Within PBEsol on HSE06 geometries, a Ge–H defect pair (Ge_{Al}–H_{i}) in alpha-aluminum(III) oxide (charge +1, spin 1/2, about C1 symmetry, nucleus: O with 3 Al at 1.85 to 1.96 Å and 1 Ge at 2.14 Å, 2.14 Å from the atom with the most spin) (remark: this charge is never the stable one) is found to have an isotropic ¹⁷O hyperfine constant A_iso of -61.5 MHz, an anisotropic part b of the ¹⁷O hyperfine interaction (A∥ = a_iso + 2b) of -13.7 MHz, a ¹⁷O quadrupole coupling constant of 2.19 MHz and a N↑ − N↓ in the atom's Voronoi cell of 0.087 electrons.

A Co substitutional on Hf in monoclinic hafnium(IV) oxide (charge +2, spin 3/2, about C1 symmetry, nucleus: O with 3 Hf at 2.13 to 2.20 Å, 2.9 Å from the atom with the most spin) was studied in r2SCAN on HSE06 geometries (remark: a lower, rearranged state exists; the ground state is unsure; in a test radical the isotropic part was over 25% off the all-electron value), where its isotropic ¹⁷O hyperfine constant A_iso equals -29.2 MHz and its anisotropic part b of the ¹⁷O hyperfine interaction (A∥ = a_iso + 2b) equals -35.6 MHz.